Simulation summary

crystal, symmetry, case, functional, remark, result
NiSi, #62, "MnP-type, b < a < c, uniaxial strain perpendicular to (010), transverse lattice vectors fixed", RPBE, "not well converged with the k-mesh, so an early peak may not be real; past the first instability in r2SCAN", true stress at 33% tensile strain 30.8 GPa; true stress at 33.8% tensile strain 30.8 GPa; true stress at 34.5% tensile strain 30.7 GPa; true stress at 35.2% tensile strain 30.6 GPa; true stress at 35.6% tensile strain 30.5 GPa; true stress at 36% tensile strain 30.5 GPa
cubic Sc2O3, Ia-3, "interstitial Be, in the lowest form on its migration path", PBEsol, not checked against measurements, "lowest principal value of the elastic dipole tensor for q = +2, E_F = E_VBM (positive = expansive) 7.7 eV; intermediate principal value of the force dipole tensor (elastic dipole, positive for dilation of the crystal) in the +2 charge state, E_F at the valence band top 8.5 eV; largest elastic dipole eigenvalue at charge +2, Fermi energy at the valence-band maximum (positive if the lattice expands) 11.7 eV"
"SiO2(101) (α-cristobalite, 4.9 single silanols/nm²)", -, "band of the Si-O stretch of OH bonded to Si (the lower in wavenumber of 2 such; one mode per cell) at the reacting site after the step O-SiMe3* + ZnEt2 → O-ZnEt* + SiMe3Et (earlier: SiMe3(NMe2) binds at O-H and loses NMe2 as HNMe2), in-plane cell area of 1.6 nm²", r2SCAN+rVV10, such values missed their lab check in r2SCAN+rVV10; the product may have lower forms, vibrational frequency in the harmonic approximation 895 cm-1; harmonic wavenumber with deuterium substituted for hydrogen 895 cm-1
"Br-doped HfS2 (P3̅m1), 1.04% Br_S, 3.1×10²⁰ cm⁻³", -, "bulk layered host at its undoped r2SCAN+rVV10 lattice constants, regularly spaced neutral dopants, without spin-orbit effects", r2SCAN on r2SCAN+rVV10 geometries, the same calculation in HSE06 missed its lab check, rigid-band conductivity effective mass of the pure host at the same free-electron density 0.668 mₑ; rigid-band unscreened plasma energy of the pristine host at equal electron density 0.800 eV
reaction NiCp2* + H* → Ni(Cp)* + CpH* on Al-terminated Ni2Al3(10-11), -, -, RPBE//rev-vdW-DF2, "the path may rise further; only an estimate, as no saddle converged", reaction barrier referenced to the separately adsorbed reactants 2.11 eV
amorphous In-Zn-O with In:Zn = 1:2, -, "Zn atom (bonded to 4 O; 2.50 Å from the defect) at interstitial H (charge -1; as a hydroxyl; nearest metals Zn at 2.5 Å, Zn at 2.5 Å, In at 2.7 Å, In at 2.9 Å and Zn at 3.0 Å)", HSE06 on r2SCAN geometries, "such values missed their lab check; a learned potential made the glass; it may ionize in a larger cell; metals trap two of the electrons, and in HSE06 such forms are almost never as stable as charge +1; includes a lasting rearrangement of the glass", C_Q (e²qQ/h) of ⁶⁷Zn 18.2 MHz
"aluminum and tungsten co-doped Hf0.5Zr0.5O2, antipolar orthorhombic phase (Pbca), at 6.25% and 3.12% of cation sites, respectively", -, "fully relaxed, single Zr15Hf14Al2WO64 SQS", r2SCAN+rVV10, -, average Bader charge of Al 2.60 e; average Bader charge of Hf 2.73 e; average Bader charge of Zr 2.69 e; average Bader charge of W 3.13 e; average Bader charge of O -1.36 e
amorphous Ga-Zn-O with Ga:Zn = 1:2, -, "Ga atom (with a share of the trapped electrons; neighbours O at 1.87, 1.89 and 1.99 Å; nearest metal Zn at 2.40 Å; 1.77 Å from the defect) at an O vacancy with one H 3.8 Å away (charge -1; as H on metal; the missing O was bonded to 2 Ga and 1 Zn; the metals nearest to the vacant site are Zn at 1.7 Å, Ga at 1.8 Å, Zn at 2.1 Å, Zn at 2.4 Å and Zn at 2.8 Å)", HSE06 ΔSCF on r2SCAN geometries, "not checked against measurements; a learned potential made the glass; metals trap two of the electrons, and in HSE06 such forms are almost never as stable as charge +1; without the cell's charged background, about 0.2 eV higher per unit of positive charge", Ga 2p core-level binding energy shift relative to the Ga average in the defect-free film -0.44 eV
short-circuited capacitor of (100)-oriented tetragonal ZrO2 (space group P42/nmc) with (110)-oriented platinum electrodes, -, "8 cation planes thick, clamped to the polar phase's lattice, pseudocubic indices, fourfold axis in the plane along the polar phase's long axis, fcc Pt strained to fit the film, abrupt single-domain model, at the narrower of its two interfaces", r2SCAN+rVV10, not checked against measurements; the electrode is strained by up to 5.3%; an electrode reconstructed, out-of-plane separation Δz between the film's outermost cations and the electrode's terminating plane 2.61 Å; Δz_buckling (first electrode layer) 0.79 Å; areal charge density σ of the nearer electrode half from Bader analysis -0.53 e/nm²; mean QTAIM charge of the outermost O atoms in the film -1.15 e; maximum vertical offset Δz of the film's O from its outermost cations (positive toward the electrode) 1.14 Å
monoclinic HfO2, -, "W–Ca complex (W_Hf–Ca_Hf), charge +1, spin 1/2, about C1 symmetry, nucleus: Hf with 7 O at 2.05 to 2.26 Å, 3.78 Å from the atom with the most spin", HSE06, this charge is never the stable one; the isotropic part lacks core polarization, isotropic hyperfine coupling constant of ¹⁷⁷Hf -3.10 MHz; ¹⁷⁷Hf anisotropic hyperfine parameter b (A∥ = a + 2b) 0.05 MHz
gas-phase ligand exchange Ti(N(CH3)2)3Cp + AlCl3 → Ti(N(CH3)2)3Cl + AlCpCl2, -, -, ωB97X-D3(BJ), -, "S(TS) − S(separated reactants) at 298 K and 1 bar on the singlet spin surface -185.4 J/(mol K); ΔZPE‡ (singlet, relative to separated reactants) 1.1 kJ/mol"
Al substituting for Ni at the Σ3 (111)[1-10] symmetric tilt grain boundary in fluorite NiSi2, -, one solute atom per 0.88 nm², r2SCAN, not checked against measurements; the solute relaxes over 1 Å off that site, "segregation energy at the most stable site, relative to a substitutional site in bulk NiSi2 (negative = favorable segregation) -1.47 eV"
inward migration of F at Al-terminated γ-TiAl(110), -, "indices of the four-atom cell, the most weakly bound atom of an adsorbed layer of 4.4 F atoms/nm² (3 per cell), with the others left on the surface, from its most stable site on the surface to that up to 2.15 Å deep", RPBE + harmonic transition-state theory on rescaled rev-vdW-DF2 geometries and vibrations, not checked against measurements; the saddle leads to a state with another adatom moved, lg(k/s⁻¹) at 200 °C -15.2; lg(k/s⁻¹) at 300 °C -10.2; lg(k/s⁻¹) at 400 °C -6.8
6.25 cat.% Y + 3.12 cat.% Ce co-doped tetragonal HfO2 (P42/nmc) with compensating O vacancies on 1.56% of O sites, -, "fully relaxed, single Hf29Y2CeO63 SQS", r2SCAN+rVV10, "the tetragonal cell is distorted, and is tetragonal only on average", effective coordination number around Y 7.7; average bond distance of Y to its bonded neighbors 2.320 Å; average bond distance of Hf to its bonded neighbors 2.135 Å; average bond distance of Ce to its bonded neighbors 2.318 Å
reaction Ru(CH3)Cp(CO)2* → Ru(CH3)Cp(CO)* + CO* on Ru(0001) precovered with 10.1 H per nm², -, in-plane cell area 1.59 nm², harmonic transition-state theory on rev-vdW-DF2, "this method missed its lab check on clean surfaces' barriers; the search may have missed a lower arrangement of the layer; may be too fast, as any rise to the separated fragments isn't counted", "log10(k_1/s⁻¹), forward step, T = 200 °C 10.4; log10(k_1/s⁻¹), forward step, T = 300 °C 10.9; log10(k_1/s⁻¹), forward step, T = 400 °C 11.3; log10 of the reactive sticking coefficient at 300 °C, neglecting site blocking by the layer 0.0"
Rh(Me-amd)(CO)·SiH2Cl2 reactant complex preceding gas-phase oxidative addition to give RhH(Me-amd)(SiHCl2)(CO), -, "singlet; Me-amd: N,N'-dimethylacetamidinate", ωB97X-D3(BJ), -, interatomic distance R(Si-H) for the bond cleaved during the reaction 1.47 Å; Si-H Mayer bond order (bond broken by the reaction) 0.93; separation of the rhodium and silicon atoms between which the reaction forms a bond 2.56 Å; Mayer bond order of the Rh–Si bond formed in the reaction 0.49; separation of the rhodium and hydrogen atoms between which the reaction forms a bond 2.84 Å; Mayer bond order of the Rh–H bond formed in the reaction 0.03
"Hf(NMe2)4 adsorbed on AlN(10-10), with one OH on each top Al and one H on each top N", -, molecularly adsorbed at 1.08 per nm², r2SCAN+rVV10, "the surface is metastable, as it has a lower form; at best metastable, as a reacted form is lower in r2SCAN+rVV10", distortion energy of the surface on adsorption 0.32 eV; deformation energy of the adsorbate 0.56 eV; interaction energy of the deformed adsorbate and surface -2.18 eV; nonlocal dispersion contribution to the adsorption energy -0.85 eV
amorphous Ga-Zn-O with Ga:Zn = 1:1, -, "Zn atom (bonded to 4 O; 3.16 Å from the defect) at interstitial H (charge -1; as H on metal; nearest metals Zn at 1.7 Å, Zn at 1.7 Å, Zn at 3.2 Å, Ga at 3.3 Å and Ga at 3.3 Å)", r2SCAN, such values missed their lab check; a learned potential made the glass; usually not the lowest form at this charge, C_Q (e²qQ/h) of ⁶⁷Zn 16.2 MHz; η_Q 0.88
Si2N2O, #36, "Fe-for-Si substitution, net magnetization 5 μB (q = -1), 4 μB (q = -2)", HSE06, such energies were too low in their lab check, "vertical emission energy for recombination of a conduction band electron with the defect in charge state -1 1.19 eV; optical ionization energy (vertical) for electron detrapping from charge -2 2.74 eV; E_em^vert (h⁺ capture, initial q = -2) 3.86 eV; vertical absorption energy for exciting a valence band electron to the defect at charge -1 5.41 eV"
"Ru/Pt(111) (single adatom, 3% biaxial compression)", -, -, transition-state theory on PBEsol with r2SCAN+rVV10's prefactor, not checked against measurements, adatom hop rate per path along the easy diffusion direction at 25 °C 3.3e+09 s⁻¹; adatom hop rate per path along the easy diffusion direction at 100 °C 1.2e+10 s⁻¹; adatom hop rate per path along the easy diffusion direction at 250 °C 5.7e+10 s⁻¹
In diffusion along the Σ11 (113)[1-10] symmetric tilt grain boundary in fcc Rh, -, -, PBEsol, the same calculation in r2SCAN missed its lab check, In_Rh–V_Rh pair migration barrier along [1-10] 1.55 eV; In_Rh–V_Rh pair migration barrier along [33-2] 2.35 eV
cubic BN, -, "B vacancy, net magnetization 1 μB (q = -2), 0 μB (q = -3)", HSE06, -, ε(2-/3-) − E_v 3.50 eV; E_c − ε(2-/3-) 2.29 eV
CN on the Ni-terminated (100) surface of δ-Ni2Si (axes b < a < c) bearing 8.6 SiCl species per nm², -, in-plane cell area 1.05 nm², RPBE//rev-vdW-DF2, the same calculation in rev-vdW-DF2 missed its lab check on clean surfaces; the layer has a lower arrangement that the search missed, "formation energy (gas-phase references: CH4, NH3, H2) 4.40 eV; change in adsorption energy relative to the clean surface (positive = weaker binding) 1.96 eV"
HfSiO4, I41/amd, Ni on Si's site, DD-RSH-CAM, -, "nearest-neighbour distance d_NN of Ni (neighbour: O), charge -2 1.84 Å; magnitude of the Ni displacement from its lattice site for defect charge -2 0.10 Å"
wurtzite GaN, P63mc, "Cd on Ga's site next to a vacancy of N, charge +1, spin 1/2, about Cs symmetry, nucleus: Ga with 3 N at 1.89 Å, 3.24 Å from the atom with the most spin", PBEsol on HSE06 geometries, this charge is never the stable one, nuclear quadrupole coupling constant (NQCC) of gallium-69 87.4 MHz; local spin population from Voronoi analysis 0.101 electrons
amorphous oxide with a metal composition of In:Ga:Zn = 1:3:2, -, "O atom (bonded to 1 In and 2 Ga; 3.20 Å from the defect) at an O vacancy (charge 0; the missing O was bonded to 2 In and 2 Zn; nearest metals Zn at 1.4 Å, In at 1.8 Å, Zn at 2.3 Å, In at 3.1 Å and Zn at 3.2 Å)", LAK on r2SCAN geometries, such values missed their lab check; a learned potential made the glass, electric quadrupole coupling constant C_Q of the O-17 nucleus 4.11 MHz
HfO2 (amorphous) on WS2 (monolayer), -, O atom (bonded to 3 Hf at 2.02 to 2.07 Å; 5.0 Å from the defect's centre; 4.8 Å into the amorphous HfO2 from the other interface) at an O vacancy (charge 0; 4.2 Å into the amorphous HfO2 from the interface) in a stack, PBEsol ΔSCF on HSE06+D3(BJ) geometries, atoms' shifts narrowly missed their lab check; one small model of the interface, O 1s core-level shift (CLS) referenced to the same atom in the defect-free cell 0.02 eV; initial-state O 1s binding energy shift relative to the same atom in the defect-free structure 0.02 eV; core-hole screening contribution to the O 1s shift with respect to the same atom in the absence of the defect 0.00 eV
"BF3 adsorbed on fluorinated rutile SnO2(110), with 4.7 terminal F and 4.7 bridging F per nm²", -, "coverage 0.78 per nm², intact", r2SCAN+rVV10, -, distortion energy of the surface on adsorption 0.03 eV; deformation energy of the adsorbate 0.05 eV; interaction energy of the deformed adsorbate and surface -0.53 eV; nonlocal dispersion contribution to the adsorption energy -0.18 eV; zero-point energy change upon adsorption (ΔZPE) 0.02 eV; largest harmonic wavenumber of the adsorbed species 1460 cm-1
lone Zn adatom at a square-microfaceted A step on Cu(111), -, -, transition-state theory on PBEsol with r2SCAN+rVV10's prefactor, "the same calculation in r2SCAN+rVV10 missed its lab check on barriers; only a scale, as the barrier is under 3 kT", terrace site-to-site jump frequency per path at 25 °C 1.9e+11 s⁻¹; terrace site-to-site jump frequency per path at 100 °C 2.9e+11 s⁻¹; terrace site-to-site jump frequency per path at 250 °C 4.7e+11 s⁻¹; terrace site-to-site jump frequency per path at 400 °C 6.1e+11 s⁻¹
"aqueous conversion of [Pb(C4H5O6)(H2O)4]⁺ (roughly square pyramidal, singlet, ligand bound by 1 carboxyl O, protonated at alcohol O ×2 and carboxyl O) to [Pb(C4H5O6)(H2O)2]⁺ (pyramidal, with the ion at the apex, singlet, ligand bound by 1 alcohol OH and 1 carboxyl O, protonated at alcohol O, carboxyl O and coordinated alcohol O)", -, "balanced by liquid water; ligand, in any protonation state: L-tartrate", ωB97M-V/SMD//B3LYP-D4 with no outer waters, not checked against measurements, change in standard Gibbs free energy at 25 °C -1.6 kJ/mol
GeTe, #160, "polar rhombohedral structure, in biaxial tension in (10-10), equal strains in the plane, free along its normal", r2SCAN, not checked against measurements; in r2SCAN an instability sets in before the peak, first-peak true stress of the perfect crystal in biaxial tension 3.80 GPa; biaxial engineering strain at peak stress 18 %; theoretical strength as a fraction of the biaxial elastic modulus 0.065
CF2 on unterminated 4H-SiC(11-20), -, molecularly adsorbed at 0.93 per nm², RPBE-D3//r2SCAN+rVV10, "the same calculation in r2SCAN+rVV10 missed its lab check; at best metastable, as a reacted form is lower in r2SCAN+rVV10", "E_slab+ads − E_slab − E_ads,free -2.73 eV"